Calculations on Si_{In}–O_{i} in c-In2O3 (charge 0, spin 1/2, on the In site with 6 O at a mean 2.19 Å, about C1 symmetry, nucleus: In with 7 O at 2.09 to 2.47 Å, 2.09 Å from the atom with the most spin) with hybrid DFT (HSE06) (remark: this charge is never the stable one; the isotropic part lacks core polarization) yield a smallest-magnitude principal value of the ¹¹⁵In hyperfine tensor of -81.8 MHz, an intermediate-magnitude principal value of the ¹¹⁵In hyperfine tensor of -84.0 MHz and a principal ¹¹⁵In hyperfine coupling constant of largest magnitude of -88.2 MHz.
With hybrid DFT (HSE06), we obtain for Si_{Ga}–O_{i} in ZnGaInO4 in No. 10 (Ga and Zn ordered in rows, charge 0, spin 1/2, about C1 symmetry, nucleus: In with 6 O at 2.14 to 2.26 Å, 3.59 Å from the atom with the most spin) (remark: this charge is never the stable one; the isotropic part lacks core polarization) a smallest-magnitude principal value of the ¹¹⁵In hyperfine tensor of 1.82 MHz, an intermediate-magnitude principal value of the ¹¹⁵In hyperfine tensor of 1.95 MHz and a principal ¹¹⁵In hyperfine coupling constant of largest magnitude of 3.00 MHz.